Simulation summary

| Crystal | Case | Functional | Smallest interatomic distance between non-bonded adsorbate C and surface S atoms [Å] | Largest change in Ni-C bond length on adsorption [Å] |
|---|---|---|---|---|
| NiCp2 adsorbed on a free monolayer of MoS2 | coverage 0.72 per nm², intact | r2SCAN+rVV10 | 3.30 | -0.010 |